Computed values

Compound & System & Functional & Remark & Energy of the final state relative to the neutral site alone and NH3 in the gas [eV] \\
\hline
an O vacancy near the interface of SiO2 on Si0.75Ge0.25(001) strained to Si & 2.0 Å into the amorphous SiO2 from interface 1, total charge 0, reaction: Si-Si + NH3 → Si-NH2 + H-Si & r2SCAN meta-GGA & one path at one site in one model; an end point may not be fully relaxed; may include a change elsewhere in the stack; the path dips below its end; not checked against measurements & -0.19 \\